Simulation summary

According to DFT (r2SCAN), Y2Pd14B5 (I41/amd) has an avg. Bader vol. (Y) of 13.4 Å^3, an avg. Bader vol. (Pd) of 16.0 Å^3 and an avg. Bader vol. (B) of 7.7 Å^3.

At the r2SCAN+rVV10 level, C10H8N6 (P2_1/c) shows an avg. Bader vol. (C) of 9.2 Å^3, an avg. Bader vol. (H) of 5.5 Å^3 and an avg. Bader vol. (N) of 15.5 Å^3.

According to DFT (r2SCAN), YNi2Al2 (I4/mmm) has an avg. Bader vol. (Y) of 15.2 Å^3, an avg. Bader vol. (Ni) of 23.6 Å^3 and an avg. Bader vol. (Al) of 9.1 Å^3.

According to DFT (r2SCAN), Sc5Pt4Al (P4/mmm) has an avg. Bader vol. (Sc) of 10.5 Å^3, an avg. Bader vol. (Pt) of 26.0 Å^3 and an avg. Bader vol. (Al) of 24.1 Å^3.

At the DFT (r2SCAN) level, FeAsP (P2/m) shows an avg. Bader vol. (Fe) of 10.1 Å^3, an avg. Bader vol. (As) of 15.9 Å^3 and an avg. Bader vol. (P) of 15.4 Å^3.

At the DFT (r2SCAN) level, Sr2Mg3AgSn4 (P-4m2) shows an avg. Bader vol. (Sr) of 22.2 Å^3, an avg. Bader vol. (Mg) of 8.3 Å^3, an avg. Bader vol. (Ag) of 26.8 Å^3 and an avg. Bader vol. (Sn) of 44.3 Å^3.

At the r2SCAN+rVV10 level, C12H16Cl2CuN8 (C2/c) shows an avg. Bader vol. (Cu) of 10.4 Å^3, an avg. Bader vol. (C) of 11.0 Å^3, an avg. Bader vol. (N) of 12.1 Å^3, an avg. Bader vol. (H) of 5.1 Å^3 and an avg. Bader vol. (Cl) of 33.9 Å^3.

At the r2SCAN+rVV10 level, CsIClF (R3m) shows an avg. Bader vol. (Cs) of 37.1 Å^3, an avg. Bader vol. (I) of 38.0 Å^3, an avg. Bader vol. (Cl) of 30.2 Å^3 and an avg. Bader vol. (F) of 18.6 Å^3.

At the r2SCAN+rVV10 level, RbNaZrCl6 (P-31c) shows an avg. Bader vol. (Rb) of 29.0 Å^3, an avg. Bader vol. (Na) of 9.0 Å^3, an avg. Bader vol. (Zr) of 11.7 Å^3 and an avg. Bader vol. (Cl) of 35.7 Å^3.

At the DFT (r2SCAN) level, LaYO3 (lanthanum yttriate) (C2) shows an avg. Bader vol. (La) of 19.7 Å^3, an avg. Bader vol. (Y) of 13.3 Å^3 and an avg. Bader vol. (O) of 16.7 Å^3.

At the r2SCAN+U level, CsCu2F4 (C2/c) shows an avg. Bader vol. (Cs) of 33.6 Å^3, an avg. Bader vol. (Cu) of 13.6 Å^3 and an avg. Bader vol. (F) of 14.3 Å^3.

At the DFT (r2SCAN) level, B19 MoRh (Pmma) shows an avg. Bader vol. (Mo) of 13.4 Å^3 and an avg. Bader vol. (Rh) of 15.5 Å^3.